Computed values

## a-In–Ga–Zn–O with cation ratio In:Ga:Zn = 4:1:1, O atom (bonded to 4 In; to 3 In without the defect; 3.92 Å from the defect) at an O vacancy holding one H (charge +1; as H on metal; the missing O was bonded to 3 In; nearest metals In at 2.1 Å, In at 2.2 Å, In at 2.9 Å, In at 3.7 Å and In at 3.7 Å)
HSE06 on r2SCAN geometries results
remark: such values missed their lab check; a learned potential made the glass
oxygen-17 quadrupolar coupling C_Q: -1.89 MHz

## free-standing (010) slab of antipolar orthorhombic (Pbca) ZrO2 with 6 cation layers, bare slab, Miller indices for a 10.1 × 5.3 × 5.1 Å cell
r2SCAN+rVV10 results
remark: not checked against measurements; it may have no barrier to the lower form; only metastable
γ_surf (mean of both faces): 1.98 J/m^2
E − E(bulk monoclinic P21/c): 547.0 meV per cation
excess energy over the most stable geometry identified for the same slab: 13 meV per cation
abs(E_vac(top face) − E_vac(bottom face)): 0.00 eV

## dissociation of adsorbed Ni(CH2CHCH2)2 into Ni(CH2CHCH2)(CH2CCH2)* and H* on Si-terminated NiSi2(111) bearing 5.2 CH2CHCH2 per nm², simulation cell of 1.15 nm² in the surface plane
RPBE//rev-vdW-DF2 results
remark: the surface itself rearranges; it may split as it lands; the layer has a lower arrangement that the search missed; the search may have missed a lower arrangement of the layer; the reactant is unbound in this method, so this means little
activation energy from the adsorbed reactant: 3.76 eV

## hydroxylated α-Al2O3(0001), with 15.3 bridging OH per nm², C atom (in a molecule with no bond to the surface; bonded to 3 C and Pt) of intact adsorbed Pt(MeCp)Me3, coverage 0.73 per nm²
PBEsol ΔSCF on r2SCAN+rVV10 geometries results
remark: its lab check passed, but had no case like this
C 1s core-level binding energy (CLBE, from the surface's pre-adsorption vacuum level, aligned to one measured peak): 289.81 eV

## one additional O atom incorporated in an amorphous ZrB2 matrix, one amorphous cell, bottleneck saddle of the minimum-barrier percolation path, B 1.49 Å, Zr 2.08 Å, Zr 2.11 Å, Zr 2.15 Å nearby, zero-point energy excluded
PBEsol on rescaled r2SCAN geometries results
remark: not checked against measurements; for H in metallic glasses such barriers are mostly above the measured ones; a learned potential made the glass
permeability activation energy E_Φ per atom referenced to ³O2(g): -1.20 eV

## 2H-MoSe2:I (P63/mmc, [I] = 6.7×10²⁰ cm⁻³, 2.08% of Se sites), bulk layered material, ordered neutral dopants, lattice constants fixed at pristine r2SCAN+rVV10 values, SOC neglected
r2SCAN on r2SCAN+rVV10 geometries results
remark: not checked against measurements
M_tot per dopant: 0.13 μ_B
local spin moment m_I: 0.00 μ_B
magnetic moment on the ligands of I: 0.10 μ_B

## amorphous Ga-Zn oxide (Ga:Zn = 2:1), O atom (bonded to 1 Ga and 2 Zn; 3.81 Å from the defect) at an O vacancy (charge 0; the missing O was bonded to 2 Ga and 2 Zn; nearest metals Ga at 1.6 Å, Ga at 1.8 Å, Zn at 2.5 Å, Zn at 2.6 Å and Zn at 2.8 Å)
LAK on r2SCAN geometries results
remark: such values missed their lab check; a learned potential made the glass
oxygen-17 quadrupolar coupling C_Q: 5.12 MHz

## Si DB with Si_2O backbonding near the HfO2/Si(001) interface, 0.6 Å into the Si from interface 2, the lower (001) face of Si against HfO2, total charge 0, reaction: among the atoms of Si• + HF, a step that breaks Hf-F and O-Hf and forms Si-F
r2SCAN+rVV10 results
remark: one path at one site in one model; the reactants have a lower arrangement; not checked against measurements
energy change from the isolated neutral dangling bond and gaseous HF to the initial state: -0.84 eV